When the etch reaction HfF4(s) + 3 NH3(g) → HfF(NH2)3(g) + 3 HF(g) of bulk HfF4 in C2/c is calculated with rev-vdW-DF2//r2SCAN+rVV10 (remark: only r2SCAN+rVV10 has a lab check's verdict), the overall energy of reaction per atom etched is 5.52 eV.

We ran rev-vdW-DF2 on the reaction AlH(N(CH3)2)2* → AlH(N(CH3)2)* + N(CH3)2* on Al-terminated D023-ZrAl3(110) and found that its transition-state Al–N bond length for the bond being broken is 3.14 Å, its TS imaginary mode frequency with a frozen slab (absolute value) is 123 cm⁻¹, its net adsorbate charge at the transition state from Bader analysis is -1.55 e and its ZPE(TS) − ZPE(reactant state) is -0.08 eV.

When the etch step (*O)3Si(NH2) + HCl(g) → (*O)2SiCl(NH2) + *OH (HCl breaking the Si-O back bond) on hydroxylated α-cristobalite SiO2(101) (4.9 OH/nm², single silanols) (1.63 nm² slab model) is calculated with transition-state theory on rev-vdW-DF2//r2SCAN+rVV10 (remark: r2SCAN+rVV10 missed its lab check on barriers; a higher saddle may lie on the way; a proton is already shared or passed in the adsorbed state), the log10 of the forward rate constant (s⁻¹) at 25 °C, starting from the adsorbed reactant is -19.1, the log10 of the forward rate constant (s⁻¹) at 250 °C, starting from the adsorbed reactant is -5.4 and the log10 of the forward rate constant (s⁻¹) at 600 °C, starting from the adsorbed reactant is 2.0.

We ran harmonic transition-state theory on r2SCAN+rVV10//rev-vdW-DF2 on the reaction Si3H8* → SiH3SiH2* + SiH3* on Si-terminated CoSi2(111) precovered with 1.8 PF3 per nm² (lateral cell area: 1.12 nm²) (remark: the same calculation in rev-vdW-DF2 missed its lab check on clean surfaces' barriers) and found that its log10 k_fwd (s⁻¹) at 200 °C is 2.8, its log10 k_fwd (s⁻¹) at 300 °C is 4.3, its log10 k_fwd (s⁻¹) at 400 °C is 5.3 and its base-10 logarithm of the reaction probability per incident gas molecule at 300 °C, if not blocked by the layer is -7.5.

We ran r²SCAN on a nearest-neighbor Va_{In}–F_{i} pair in bixbyite In2O3 in Ia-3 (In site with 6 O ligands, mean bond length 2.19 Å, net spin moment 2 μB when the charge is 0 and 1 μB when it is -1) (remark: the same atoms are lower as another defect; one charge is never the lowest (negative U); from an extrapolated curve; such values missed their lab check) and found that its E_rel (q = -1, from the q = 0 geometry) is 1.16 eV and its Huang-Rhys parameter for charge state -1, from the relaxed geometry of charge state 0 is 36.

We ran DD-PBE0 on r2SCAN geometries on an extra Zn atom in amorphous Y2O3 (charge +2, Fermi level at mid-gap, mean over cells' lowest sites) (remark: not checked against measurements; a learned potential made the glass; the glass settled further in some cells) and found that its E_sol vs. isolated Zn atom is -2.62 eV.

When interstitial H next to interstitial H in zinc-blende ZnS in F-43m (charge 0, D2d symmetry, local vibrational mode: the highest of 4, mainly a stretch of H-H) is calculated with HSE06 at r2SCAN's lattice, the harmonic mode frequency ω (64-site supercell, Brillouin zone sampled at one point) is 4287 cm⁻¹.

We ran RPBE//rev-vdW-DF2 on SiF2CH3 adsorbed on Pt(111) (remark: the same calculation in rev-vdW-DF2 missed its lab check) and found that its formation energy (gas-phase reference states: CH4, SiH4, HF, H2) is -2.79 eV.